## tantalum(III) nitride (TaN) [No. 187], (10-10) cleavage through a layer of substitutional Cu on Ta sites, WC-type, 1/4 Cu per primitive surface cell (2.95 per nm²), neutral, cleavage plane between layers spaced 1.70 Å, one side N-terminated, the other Ta-terminated
DFT (r2SCAN) results
remark: not checked against measurements; r2SCAN probably overstates the clean faces' magnetism
rigid ΔW<sub>sep</sub> per Cu atom (doped minus pure crystal): -4.13 eV
theoretical cohesive strength for rigid-block separation: 43.8 GPa
relative change in cohesive strength (peak traction) vs. the pure crystal: -30.4 %